Simulation summary

PBEsol run on TiN (titanium nitride) (No. 225), step running along the [011] direction on the (100) facet, unreconstructed, one layer high, from the vicinal (7 -1 1) surface with terraces 10.4 Å wide, second lowest-energy edge termination in PBEsol at midway chemical potentials, whose least coordinated atom is Ti with 3 neighbours, with 0.5 fewer N atoms per period than the crystal and its terraces would have, mean over the N atoms with 5 neighbours within 2.53 Å finished: outward displacement from the bulk position normal to the vicinal surface = 0.05 Å, average bond length change relative to bulk = -0.4 %
PBEsol run on RuAl (Pm-3m), step along [010] on the Al-ended (100) surface, unreconstructed, one layer high, from the vicinal (201) surface with terraces 6.0 Å wide, second lowest-energy edge termination in PBEsol at midway chemical potentials, whose least coordinated atom is Al with 8 neighbours, with 0.5 fewer Al atoms per period than the crystal and its terraces would have, for the Al atom with 11 neighbours within 3.09 Å finished: outward displacement from the bulk position normal to the vicinal surface = -0.02 Å, average bond length change relative to bulk = -0.4 %
PBEsol run on Mo (molybdenum) (No. 229), [01-1]-oriented step edge, as found on vicinal surfaces inclined toward (111), on the (211) face, unreconstructed, one layer high, from the vicinal (533) surface with terraces 14.4 Å wide, mean over the Mo atoms with 8 neighbours within 3.25 Å finished: outward displacement from the bulk position normal to the vicinal surface = -0.17 Å, average bond length change relative to bulk = -3.0 %, occupied d-band center relative to the Fermi level = -2.21 eV
PBEsol run on MoSi2 (molybdenum disilicide), step running along the [1-10] direction on the (110) facet, C11b structure, unreconstructed, one layer high, from the vicinal (1 1 -1) surface with terraces 7.8 Å wide, lowest-energy edge termination in PBEsol at midway chemical potentials, whose least coordinated atom is Si with 5 neighbours, with 1 more Si atom per period than the crystal and its terraces would have, for the Mo atom with 8 neighbours within 3.13 Å finished: outward displacement from the bulk position normal to the vicinal surface = -0.11 Å, average bond length change relative to bulk = -1.5 %, occupied d-band center relative to the Fermi level = -2.50 eV